Simulation summary

At the r²SCAN level, Lu- and Nb-codoped o-HfO2 (Pca2₁), Lu at 6.25% and Nb at 6.25% of the cation sublattice (stress-free, one quasi-random Hf28Lu2Nb2O64 cell, single domain, axis 1 the long one and 3 along the polarization as counted from fluorite) (remark: not checked against measurements) shows a piezoelectric coefficient d33 of -1.5 pm/V, a piezoelectric coefficient d31 of -4.4 pm/V, a piezoelectric coefficient d32 of -1.8 pm/V, a piezoelectric coefficient d15 of -3.5 pm/V, a piezoelectric coefficient d24 of 7.3 pm/V and an effective thin-film piezoelectric constant d33,f, clamped in plane, along c of -3.24 pm/V.